Computed values

We ran r2SCAN+rVV10 on Sc in place of Al paired with a vacancy of N at the 180° domain wall on (10-10) in wurtzite AlN (the zigzag inversion boundary IDB*, charge +1, defect at (0.333, 0.667, 0) and (0.667, 0.333, 0) of the non-polar parent's cell, one defect per 93 Å² of wall) and found that its shortest bond of Sc (at its best place at the wall) is 2.00 Å, its Bader charge of Sc (at its best place at the wall) is 1.80 e, its shortest bond of Sc (in its preferred domain) is 2.01 Å and its Bader charge of Sc (in its preferred domain) is 1.79 e.
When scandium replacing gallium paired with a vacancy of nitrogen at the 180-degree domain wall on (10-10) in wurtzite GaN (zigzag polarity-inversion boundary IDB*, defect charge +1, crystal coordinates (0.333, 0.667, 0) and (-0.333, 0.333, 0) on the nonpolar parent's axes, one defect per 99 Å² of interface) is calculated with r2SCAN+rVV10, the shortest bond of Sc (at its best place at the wall) is 2.01 Å, the Bader charge of Sc (at its best place at the wall) is 1.83 e, the shortest bond of Sc (in its preferred domain) is 2.02 Å and the Bader charge of Sc (in its preferred domain) is 1.83 e.